compound	symmetry	system	theory	remark	result
Sr2Ca2Sb2Se	I4/mmm	keeping the Sr2Ca2Sb2S lattice	PBEsol	-	harmonic average of the effective mass of holes over crystal directions 0.330 m_0
CoNi2Sn8	P-1	-	HSE06	-	electronic DOS in a window of about ±0.4 eV centered on the Fermi energy 0.343 states/eV per atom
CaPd4O8	R-3m	+3% biaxial strain in the (0001) plane	r2SCAN	doubtful: the average over energy may be far from the value at the Fermi level itself, and can even change the other way	electronic DOS in a window of about ±0.4 eV centered on the Fermi energy 0.705 states/eV per atom
Pd2AuTe6	P-31m	-1.2% biaxial strain parallel to (0001)	PBEsol	-	volume 24.1 Å³ per atom
MnPd2Ga	Fm-3m	-	HSE06	-	electronic DOS in a window of about ±0.2 eV centered on the Fermi energy 0.327 states/eV per atom; spin polarisation of the electronic states near the Fermi level -13.20 %; maximum local spin moment 4.322 μ_B
CoRh3Cu4Al8	Imm2	+1.5% biaxial strain parallel to (001)	MS-B86bl	-	electronic DOS in a window of about ±0.4 eV centered on the Fermi energy 0.135 states/eV per atom
Ba6MgCu	I4/mmm	-	HSE06	-	volume 52.2 Å³ per atom
FePd8	I4/mmm	-	SOGGA	-	total magnetic moment per atom 0.63 μB/atom
Co2IrNi3Ga2	P-4m2	-	AM05	-	total magnetic moment per atom 0.54 μB/atom
Ba2I3Br	P-3m1	-	PBEsol	doubtful: the cell is unstable against strain in DFT	elastic tensor component C11 21.28 GPa; elastic tensor component C12 61.46 GPa; elastic tensor component C13 12.30 GPa; elastic tensor component C33 22.92 GPa; elastic tensor component C44 8.65 GPa
ordered Hf0.5Ti2.5Ga2	P4/m	-	LDA	-	electronic DOS in a window of about ±0.2 eV centered on the Fermi energy 1.137 states/eV per atom
InGeS3	P-31m	-	HSE06+D3(BJ)	-	theoretical smallest direct gap 2.820 eV